First-principles data

Within PBEsol, BaIrPdO6 (P312, No. 149) is found to have a lowest q = 0 optical phonon frequency ν_opt (minus sign if imaginary) of 88.24 cm⁻¹. Within PET-OMat-S (machine-learned potential), Sc6GeSe2S3 (C2/m, No. 12) is found to have a lowest q = 0 optical phonon frequency ν_opt (minus sign if imaginary) of 109.3 cm⁻¹. Within PBEsol, TiTaCu (P4/nmm, No. 129) is found to have a lowest q = 0 optical phonon frequency ν_opt (minus sign if imaginary) of 100.7 cm⁻¹. CsRbCd2P2 (P-3m1) was studied in PET-MAD-S 1.6 (machine-learned potential), where its lowest q = 0 optical phonon frequency ν_opt (minus sign if imaginary) equals 45.86 cm⁻¹. InGaSe3 (C2/m, No. 12) was studied in rVV10, where its lowest q = 0 optical phonon frequency ν_opt (minus sign if imaginary) equals 35.05 cm⁻¹. Rh3In4 (R-3m) was studied in PET-OMAD-S (machine-learned potential), where its lowest q = 0 optical phonon frequency ν_opt (minus sign if imaginary) equals 77.90 cm⁻¹. K2NaCdF6 (I4/m, No. 87) was studied in PET-MAD-S 1.6 (machine-learned potential), where its lowest q = 0 optical phonon frequency ν_opt (minus sign if imaginary) equals 36.31 cm⁻¹. Within PBEsol, Sc3HfC2S2 (P3m1) is found to have a lowest q = 0 optical phonon frequency ν_opt (minus sign if imaginary) of 97.77 cm⁻¹.